Within MACE-MPA-0 (machine-learned potential), Au4MnTe4 in I-42m, tetragonal is found to have an energy of formation of -0.1 eV/atom.
Within DFT-HSE06, YIr3Si2 in P6/mmm, hexagonal is found to have a volume of 16 Å³/atom.
Sc2MnFeIr2Al2 in P-4m2, tetragonal was studied in DFT-PBEsol, where its net moment equals 0.4 μB/atom.
Cd3Hg2Se4Te in R3m, rhombohedral was studied in PET-OMAD-S+D3(BJ) (machine-learned potential), where its elastic constant C44 equals 10.69 GPa, its Poisson's ratio (Hill average) equals 0.391, its longitudinal speed of sound in a polycrystal equals 3.179 km/s, its transverse speed of sound in a polycrystal equals 1.343 km/s and its elastic Debye temperature equals 147.9 K.
Within optB88-vdW, PdTaF6 in Fm-3m, cubic (remark: doubtful: the average over energy may be far from the value at the Fermi level itself, and can even change the other way) is found to have a density of states within about 0.2 eV of the Fermi level of 1.085 states/eV per atom.
Ba3Sr3Zn2CdSn3 in Imm2, orthorhombic was studied in AM05 (remark: doubtful: it includes the strain energy of another functional's geometry), where its energy of formation equals -0.5 eV/atom.
Within PET-OMat-S (machine-learned potential), Ag3Cu4 in I4/mmm is found to have an elastic constant C44 of 53.03 GPa, a Poisson's ratio (Hill average) of 0.387, a longitudinal speed of sound in a polycrystal of 3.929 km/s, a transverse speed of sound in a polycrystal of 1.690 km/s and an elastic Debye temperature of 233.8 K.
Pd2Co3Pt2Ni in I-4m2 was studied in DFT-r2SCAN (remark: doubtful: the cells may differ in a second way, such as a distortion that only some of them made, so their differences needn't come from the stated change), where its density of states within about 0.2 eV of the Fermi level equals 1.014 states/eV per atom.
Within rVV10, C10H10F6ClN2P in C2/m (remark: doubtful) is found to have a hole mass (harmonic mean over directions) of 6.334 m_e.
ZrTiN2 in C2, monoclinic ((010) plane strained biaxially by -3%) was studied in DFT-r2SCAN, where its volume equals 10 Å³/atom.
TaIrCuIn in F-43m, cubic was studied in WC (remark: doubtful: the gap is so narrow that the bands may be inverted), where its mean electron mass equals 1.18 m_e.
LuTiTaO6 in P-31c (on the lattice of LaTiTaO6) was studied in DFT-r2SCAN, where its theoretical smallest direct gap equals 3.587 eV.
Within optPBE-vdW, HfIrCuIn in F-43m is found to have a density of states within about 0.2 eV of the Fermi level of 0.606 states/eV per atom, a mean Fermi velocity of 4.417 10⁵ m/s, a shear modulus (Hill average) of 37.56 GPa, a Young's modulus (Hill average) of 104.3 GPa, an elastic constant C11 of 175.1 GPa and an elastic constant C12 of 145.2 GPa.
Within r²SCAN+D3(BJ), C12H16NiO2S8 in P-1, triclinic (at 4 GPa) is found to have a hole mass (harmonic mean over directions) of 1.204 m_e.
PbSi7C3Ge5 in R3m, rhombohedral was studied in DFT-PBEsol, where its energy of formation equals 0.4 eV/atom.
C7H9NO2Se in P1, triclinic (-1.2% uniaxial strain parallel to [001]) was studied in r²SCAN+D3(BJ), where its energy relative to the unstrained cell equals 0.147 meV/atom and its uniaxial stress, positive in tension equals -0.530 GPa.
Ta2CrFe in P42/mmc, tetragonal was studied in DFT-PBEsol, where its net moment equals 0.0 μB/atom.
Within BEEF-vdW, Pb6SiGeO2 in P4/mmm is found to have a volume of 26 Å³/atom.
CaLa2ZrO6 in R-3, rhombohedral was studied in MS2, where its volume equals 15 Å³/atom.
monoclinic CBr4 in C2/c, monoclinic was studied in rVV10, where its mean electron mass equals 2.71 m_e.
Within B3LYP, tetragonal WO3 in P4/ncc (+1.2% uniaxial strain along [100]) is found to have a theoretical band gap of 2.1 eV. In the lab, unstrained WO3 (P21/c) shows a band gap of 2.76 eV.
LaRhGa4Si2 in P4/mmm, tetragonal was studied in DFT-HSE06, where its energy of formation equals -0.6 eV/atom.
Within DD-r²SCANH, C8H4N2S2 in P21/c, monoclinic is found to have a theoretical smallest direct gap of 4.876 eV.
Within EAM (force field), CoCuAuNi2 in P4mm (+1.6% biaxial strain in the (001) plane, other dimensions held) is found to have an energy relative to the unstrained cell of 5.234 meV/atom and a mean in-plane stress, positive in tension of 4.048 GPa.
Al4As3Sb in R3m, rhombohedral (-1% uniaxial strain parallel to [0001]) was studied in DFT-PBEsol, where its theoretical smallest direct gap equals 0.710 eV.
Ag4SiGeS6 in Cm, monoclinic (at 2 GPa) was studied in DFT-PBEsol, where its mean electron mass equals 0.17 m_e.
Within rev-vdW-DF2, In2B2N3As in P3m1, trigonal is found to have a volume of 13 Å³/atom.
Within DFT-PBEsol, MnPt4Ni3 in I4/mmm, tetragonal is found to have an energy of formation of -0.2 eV/atom.
Within DFT-HSE06, Hf6SnSi in Pm-3, cubic is found to have a theoretical band gap of 0.0 eV.
Within HSE06+D3(BJ), C4H10F4GeS2 in P21/c, monoclinic (at 3 GPa) (remark: doubtful) is found to have a mean electron mass of 2.00 m_e.
Within DFT-PBEsol, CoPtAs in F-43m, cubic (with the lattice vectors of CoNiAs) is found to have a bulk modulus of 381 GPa.
SnPtS4 in P3m1, trigonal ((0001) plane strained biaxially by -2%) was studied in r²SCAN+rVV10, where its mean electron mass equals 0.52 m_e.